crystal & space group & case & functional & result \\
\hline
Pr$_3$Ni$_4$Si$_4$ & Immm, #71 & - & r2SCAN, with independent particles & film k at 193 nm 2.12; Re(ñ) of the film at 193 nm 1.79; film thickness required to reach an optical density of 3 at 193 nm 50 nm \\
TiW$_8$ & I4/mmm, #139 & - & r2SCAN, with independent particles & film k at 193 nm 3.54; Re(ñ) of the film at 193 nm 1.45; film thickness required to reach an optical density of 3 at 193 nm 30 nm \\
Ni$_3$Bi$_2$Se$_2$ & C2/m, #12 & - & r2SCAN+rVV10, with independent particles & film k at 193 nm 1.68; Re(ñ) of the film at 193 nm 1.13 \\
Ru$_3$ZnSi$_2$ & P$\bar{3}$m1, #164 & - & r2SCAN, with independent particles & film k at 193 nm 1.19; Re(ñ) of the film at 193 nm 2.55; film thickness required to reach an optical density of 3 at 193 nm 87 nm \\
As$_4$SeS$_2$ & R$\bar{3}$m, #166 & - & r2SCAN+rVV10, with independent particles & film k at 193 nm 1.87; Re(ñ) of the film at 193 nm 1.06 \\
Li$_3$ScIn$_4$ & R$\bar{3}$m, #166 & - & r2SCAN, with independent particles & film k at 193 nm 1.90; Re(ñ) of the film at 193 nm 0.57; film thickness required to reach an optical density of 3 at 193 nm 62 nm \\
Cr2Ta2O11 & P21/m & - & r2SCAN+U with the gap of HSE06, with independent particles & film k at 193 nm 1.24; Re(ñ) of the film at 193 nm 1.94 \\
Hg$_2$In$_5$Te$_2$ & Cmce, #64 & - & r2SCAN+rVV10, with independent particles & film k at 193 nm 1.76; Re(ñ) of the film at 193 nm 0.55 \\
LaGa$_2$Al$_2$ & I4/mmm, #139 & - & r2SCAN, with independent particles & film k at 193 nm 2.37; Re(ñ) of the film at 193 nm 0.65 \\
delta′-LiAl$_3$ & - & - & r2SCAN, with independent particles & film k at 193 nm 2.09; Re(ñ) of the film at 193 nm 0.22; film thickness required to reach an optical density of 3 at 193 nm 58 nm \\
Hg$_3$(AsO$_4$)$_2$ & R$\bar{3}$m, #166 & - & r2SCAN with the gap of HSE06, with independent particles & film k at 193 nm 0.60; Re(ñ) of the film at 193 nm 1.99 \\
MgZrPt$_4$ & F$\bar{4}$3m, #216 & - & r2SCAN, with independent particles & film k at 193 nm 2.07; Re(ñ) of the film at 193 nm 1.65; film thickness required to reach an optical density of 3 at 193 nm 52 nm \\
Gd$_3$SbO$_7$ & Cmcm, #63 & - & r2SCAN with the gap of HSE06, with independent particles & film k at 193 nm 0.35; Re(ñ) of the film at 193 nm 2.51 \\
In$_4$PbBi$_3$ & I4/mcm, #140 & - & r2SCAN+rVV10, with independent particles & film k at 193 nm 1.89; Re(ñ) of the film at 193 nm 0.38 \\
LaMn$_2$Si$_2$ & I4/mmm, #139 & - & r2SCAN, with independent particles & film k at 193 nm 2.14; Re(ñ) of the film at 193 nm 1.64; film thickness required to reach an optical density of 3 at 193 nm 50 nm \\
MgCuAl$_2$ & Cmcm, #63 & - & r2SCAN, with independent particles & film k at 193 nm 1.95; Re(ñ) of the film at 193 nm 0.52 \\
CsCdIn$_3$ & I4mm, #107 & - & r2SCAN+rVV10, with independent particles & film k at 193 nm 1.39; Re(ñ) of the film at 193 nm 0.50 \\
Ta$_7$Cr$_6$ & R$\bar{3}$m, #166 & - & r2SCAN, with independent particles & film k at 193 nm 2.64; Re(ñ) of the film at 193 nm 1.61 \\
Sc$_6$FeCu$_5$ & Immm, #71 & - & r2SCAN, with independent particles & film k at 193 nm 2.19; Re(ñ) of the film at 193 nm 1.54; film thickness required to reach an optical density of 3 at 193 nm 50 nm \\
BaAgIn$_4$ & Cmcm, #63 & - & r2SCAN, with independent particles & film k at 193 nm 1.66; Re(ñ) of the film at 193 nm 0.65; film thickness required to reach an optical density of 3 at 193 nm 70 nm \\
HgIn2Te2 & P21/m & - & r2SCAN+rVV10, with independent particles & film k at 193 nm 1.78; Re(ñ) of the film at 193 nm 0.99 \\
Zr2Co6C & Fm-3m & - & r2SCAN, with independent particles & film k at 193 nm 2.39; Re(ñ) of the film at 193 nm 1.34 \\
ScZrN$_2$ & R$\bar{3}$m, #166 & - & r2SCAN, with independent particles & film k at 193 nm 1.39; Re(ñ) of the film at 193 nm 2.64; film thickness required to reach an optical density of 3 at 193 nm 74 nm \\
NaIr$_2$GaAs & P4/nmm, #129 & - & r2SCAN, with independent particles & film k at 193 nm 1.39; Re(ñ) of the film at 193 nm 1.59; film thickness required to reach an optical density of 3 at 193 nm 78 nm \\
Na$_2$UO$_4$ & Pbam, #55 & gap: G0W0, wavelength: 193, period: 100, width: 30, height: 150 & r2SCAN with the gap of G₀W₀@r2SCAN, with independent particles & film k at 193 nm 0.32 \\
Sc$_2$Mg$_2$Hf & I4/mmm, #139 & - & r2SCAN, with independent particles & film k at 193 nm 1.75; Re(ñ) of the film at 193 nm 0.80 \\
Nb2MoRu & Fm-3m & - & r2SCAN, with independent particles & film k at 193 nm 3.09; Re(ñ) of the film at 193 nm 0.97; film thickness required to reach an optical density of 3 at 193 nm 36 nm \\
BaSi$_6$ON$_8$ & Imm2, #44 & - & r2SCAN with the gap of HSE06, with independent particles & film k at 193 nm 0.31; Re(ñ) of the film at 193 nm 2.55 \\
MgIn2Ge2 & P4/mbm & - & r2SCAN+rVV10, with independent particles & film k at 193 nm 2.10; Re(ñ) of the film at 193 nm 0.33 \\
Mn$_3$Fe$_{13}$ & Amm2, #38 & - & r2SCAN, with independent particles & film k at 193 nm 1.65; Re(ñ) of the film at 193 nm 1.05 \\
In$_2$AlAs$_3$ & I$\bar{4}$m2, #119 & - & r2SCAN+rVV10 with the gap of HSE06, with independent particles & film k at 193 nm 2.67; Re(ñ) of the film at 193 nm 1.47 \\
FePd15Cu4 & P4/mmm & - & r2SCAN, with independent particles & film k at 193 nm 1.53; Re(ñ) of the film at 193 nm 0.93 \\